Simulation summary

r2SCAN meta-GGA gives cubic tungsten monocarbide a net magnetic moment μ of 0.0 Bohr magnetons per atom.
r2SCAN+rVV10 predicts that Ag2SnSeS2 in Imm2 has a net magnetic moment μ of 0.0 Bohr magnetons per atom.
r2SCAN meta-GGA gives NpAl3 in Pm-3m a net magnetic moment μ of 0.0 Bohr magnetons per atom.
r2SCAN meta-GGA gives Co2Ga2Ge in P-3m1 a net magnetic moment μ of 0.0 Bohr magnetons per atom.
r2SCAN meta-GGA gives Ta4FeSi in P4/mcc a net magnetic moment μ of 0.0 Bohr magnetons per atom.
r2SCAN+rVV10 gives Sr3TaO6 in P21/c (remark: the magnetic order is undecided) a net magnetic moment μ of 0.1 Bohr magnetons per atom.
r2SCAN+U gives CrTi2O6 in C2/m a net magnetic moment μ of 0.2 Bohr magnetons per atom.
r2SCAN+rVV10 gives Th3Ni in Cmcm a net magnetic moment μ of 0.0 Bohr magnetons per atom.
r2SCAN meta-GGA gives SrMg5Au2 in Immm a net magnetic moment μ of 0.0 Bohr magnetons per atom.
r2SCAN meta-GGA gives CaNiAl4 in Pmma a net magnetic moment μ of 0.0 Bohr magnetons per atom.
r2SCAN meta-GGA predicts that Al7VSi8O28 in P1 (remark: the magnetic order is undecided) has a net magnetic moment μ of 0.0 Bohr magnetons per atom.
r2SCAN+rVV10 gives HfVGa in I4/mmm a net magnetic moment μ of 0.0 Bohr magnetons per atom.
r2SCAN meta-GGA gives Sr2CrMoO6 in I4/m a net magnetic moment μ of 0.2 Bohr magnetons per atom.
r2SCAN meta-GGA gives Li3LuCl6 in C2 a net magnetic moment μ of 0.0 Bohr magnetons per atom.
r2SCAN meta-GGA gives Bi6O8S in C2/m a net magnetic moment μ of 0.0 Bohr magnetons per atom.
r2SCAN0 predicts that Y8MoSi7O28 in Cm (remark: the magnetic order is undecided) has a net magnetic moment μ of 0.0 Bohr magnetons per atom.
r2SCAN+rVV10 gives Co3Al2B2 in Cmmm a net magnetic moment μ of 0.3 Bohr magnetons per atom.
r2SCAN meta-GGA gives MnFe14Al in Cmmm a net magnetic moment μ of 2.5 Bohr magnetons per atom.
HSE06 hybrid DFT gives Sc2W3O12 in Pbcn a net magnetic moment μ of 0.0 Bohr magnetons per atom.
HSEsol predicts that BiAl2Se4 in P4/nnc has a net magnetic moment μ of 0.0 Bohr magnetons per atom.
r2SCAN meta-GGA gives delta′-niobium(III) nitride in P63/mmc a net magnetic moment μ of 0.0 Bohr magnetons per atom.
r2SCAN+rVV10 gives La4CoGa in C2/c (remark: the magnetic order is undecided) a net magnetic moment μ of 0.1 Bohr magnetons per atom.
r2SCAN meta-GGA gives GeSi3O8 in Immm a net magnetic moment μ of 0.0 Bohr magnetons per atom.
r2SCAN meta-GGA gives Ag2SiS3 in P21/c a net magnetic moment μ of 0.0 Bohr magnetons per atom.